Computed values

Calculations on Ru adatom on a freestanding h-BN monolayer with hybrid DFT (HSE06) (remark: such sites, shapes and spins missed their lab check) yield a nearest-neighbour Ru–B distance in charge state -1 of 2.28 angstrom and a net atomic charge of Ru from Bader analysis, charge state -1 of -0.37 e.
With hybrid DFT (HSE06), we obtain for Ru(i) in zincblende boron monophosphide a nearest-neighbour Ru–B distance, charge state +1 of 1.97 angstrom, a nearest-neighbour Ru–B distance, charge state 0 of 2.09 angstrom and a nearest-neighbour Ru–B distance, charge state -1 of 2.09 angstrom.